Simulation summary

ordered AlTe$_{0.5}$Se$_{0.5}$, Sb atom occupying a Se lattice site (SbSe) in a sheet, 1 in 9
functional: HSE06@PBE
remark: doubtful
ionization potential: 5.5 eV

SnMgO$_2$ (space group P4/nmm, no. 129), (100) surface plane, 6.2 Å film
functional: MACE-MPA-0+D3(BJ) (machine-learned potential)
surface energy: 1.0 J/m²

CrMoCN (space group P-6m2, no. 187)
functional: PBE
density of states within about 0.4 eV of the Fermi level: 0.408 states/eV per atom

VNiF (space group R3m), (11-20) surface, 5.2 Å film
functional: PBE
work function: 4.2 eV

V$_5$S$_4$ (space group I4/m, no. 87), Te atom occupying a S lattice site (Te$_{\mathrm{S}}$), 1 in 12
functional: r²SCAN+rVV10
remark: doubtful: it includes the strain energy of another functional's geometry
substitution energy: 2.4 eV

ordered Mg$_{0.75}$Zn$_{0.25}$O (space group C2/m, no. 12), (010) surface plane, 7.6 Å film
functional: HSE06
electron affinity: 2.9 eV

Si5Ge7N16 (space group P1), neutral N vacancy (site 15 of 16), 28-atom cell, from the pure elements
functional: PBE
remark: doubtful
formation energy: 3.1 eV

AlBN$_2$ (space group P3m1, no. 156), (11-20) surface plane, 5.7 Å film
functional: SevenNet-l3i5 (machine-learned potential)
surface energy: 0.3 J/m²